{"formula": "RbCuIn6", "sg": "P4/mmm", "xc": "r2SCAN", "enthalpy of formation [eV atom⁻¹]": -0.15}
{"formula": "SrCa3O4", "sg": "I4/mmm", "xc": "HSE06", "calculated smallest valence-to-conduction band separation at the same k-point [eV]": 5.08, "calculated Eg^SOC [eV]": 5.04, "mass per unit volume [g/cm³]": 3.84, "energy relative to competing phases [meV atom⁻¹]": 32}
{"formula": "Zn8Ga16Ge7N32Po", "sg": "I-42m", "xc": "r²SCANh", "net magnetic moment μ [μ_B/atom]": 0.00}
{"formula": "BaZn2O3", "sg": "Immm", "xc": "HSE06", "calculated band gap Eg [eV]": 3.14}